DFT results

Ba2TiSnO6 (space group P4/mmm) (+2.4% biaxial strain in the (001) plane, other dimensions held) was studied in r2SCAN meta-GGA, where its computed smallest direct gap equals 2.991 eV.

TaNb2C3 (space group Immm, No. 71) ((100) in-plane biaxial strain of -2.4%) was studied in MACE-MPA-0 (machine-learned potential), where its energy relative to the unstrained cell equals 27.95 meV/atom and its mean in-plane stress, positive in tension equals -16.95 GPa.

LiCu3O2 (space group R-3m, No. 166) was studied in DFT (PBEsol), where its volume equals 12.4 Å³ per atom.

TaNbAsP (space group Pc, No. 7) ((010) in-plane biaxial strain of +0.8%) was studied in DFT (PBE), where its volume equals 17.0 Å³ per atom.

rhombohedral CsGeCl3 (space group R3m, No. 160) ((0001) in-plane biaxial strain of -1.5%) was studied in SevenNet-l3i5 (machine-learned potential), where its volume equals 34.1 Å³ per atom.

FeSi-type RuSi (space group P213) was studied in DFT (PBEsol), where its shear modulus (Hill average) equals 107.1 GPa, its Young's modulus (Hill average) equals 277.8 GPa, its elastic constant C11 equals 321.0 GPa, its elastic constant C12 equals 181.6 GPa and its elastic constant C44 equals 142.9 GPa.

strontiofluorite (SrF2) was studied in GW (G0W0 from PBE), where its computed band gap equals 10.20 eV.

ordered CrSe0.5Te0.5 (space group P4mm, No. 99) was studied in DFT-LDA, where its net moment equals 0.12 μB per atom.

Within DFT (PBEsol), Cd3GaN (space group Pm-3m, No. 221) is found to have a lowest optical phonon at the zone centre (negative if imaginary) of -35.38 cm⁻¹.

Ga5AsSb4 (space group I-4m2) (+2% biaxial strain in the (110) plane, other dimensions held) was studied in MACE-MPA-0 (machine-learned potential), where its energy relative to the unstrained cell equals 7.532 meV/atom and its mean in-plane stress, positive in tension equals 2.029 GPa.

As measured, Ni (bcc, Im-3m) has a saturation moment per atom of 0.52 μB (film under 3.5 nm thick on GaAs(001)). Ni (space group Im-3m) was studied in RPBE, where its net moment equals 0.56 μB per atom.

Cr3Ru3P2 (space group Pm, No. 6) (using the Mo3Ru3P2 cell parameters) was studied in DFT (PBE) (remark: doubtful), where its net moment equals 0.03 μB per atom.

ordered InSe0.5S0.5 (space group R3m, No. 160) was studied in PBE+D3(BJ), where its mean electron mass equals 0.10 electron masses.

ZrSiO4 (space group I41/amd) (+0.75% uniaxial strain along [001]) was studied in DFT (PBEsol), where its energy relative to the unstrained cell equals 0.645 meV/atom and its uniaxial stress, positive in tension equals 2.698 GPa.

Within DFT (PBE), SrZrO3 (space group Pm-3m, No. 221) (using the SrTiO3 cell parameters) is found to have a lowest optical phonon at the zone centre (negative if imaginary) of -151.7 cm⁻¹, a mean electronic relative permittivity of 4.549, a long-wavelength refractive index (mean over directions) of 2.133 and a birefringence (extraordinary less ordinary index) of 0.000.

Co3PdSi4 (space group R3) (-2% biaxial strain in the (10-10) plane) was studied in r2SCAN meta-GGA, where its density of states within about 0.2 eV of the Fermi level equals 0.396 states/eV per atom.

Within optB86b-vdW, TiReTe4 (space group P-6m2, No. 187) (at a pressure of 3 GPa) is found to have a spin polarisation near the Fermi level of 1.36 % and a largest spin moment on one atom of 0.187 μB.

NiAs-type IrSn (space group P63/mmc) (+4.5% uniaxial strain along [1-100], other dimensions held) was studied in PET-OMat-S (machine-learned potential), where its energy relative to the unstrained cell equals 21.66 meV/atom and its uniaxial stress, positive in tension equals 7.577 GPa.

tetragonal rutile VO2 (AFM stacking of FM (001) layers) was studied in WC, where its density of states within about 0.4 eV of the Fermi level equals 0.759 states/eV per atom, its largest spin moment on one atom equals 0.001 μB and its energy relative to the ferromagnetic start equals 76.23 meV per V atom.

Within r2SCAN meta-GGA, Ba3Ti2SnO9 (space group Cmmm) is found to have an energy of formation of -3.06 eV per atom.

AuCu2I3 (space group P3m1, No. 156) (+1.2% [11-20] uniaxial strain) was studied in DFT (PBEsol), where its volume equals 28.7 Å³ per atom.

scheelite-type KTcO4 (at a pressure of 6 GPa) was studied in r2SCAN meta-GGA, where its computed smallest direct gap equals 3.547 eV.

Within LAK, Sn4As (space group I4/mmm, No. 139) is found to have a computed band gap of 0.00 eV.

K4CdP2 (space group R-3m, No. 166) was studied in r2SCAN meta-GGA, where its mean electron mass equals 0.29 electron masses.